| Formula | Functional | Result |
|---|---|---|
| single Cu adatom on one-layer MoSe2 | r²SCAN+rVV10 | distance to the nearest Se atom (at the easiest hop's saddle) 2.34 Å; height above the clean surface's outermost atom (at the easiest hop's saddle) 1.65 Å; Bader charge (at the easiest hop's saddle) 0.26 e; magnitude of its Hirshfeld spin moment (at the easiest hop's saddle) 0.35 μB |
| single Pt adatom on one-layer WSe2 | r²SCAN+rVV10 | distance to the nearest Se atom (at its lowest site) 2.39 Å; height above the clean surface's outermost atom (at its lowest site) 1.21 Å; Bader charge (at its lowest site) -0.17 e; magnitude of its Hirshfeld spin moment (at its lowest site) 0.00 μB |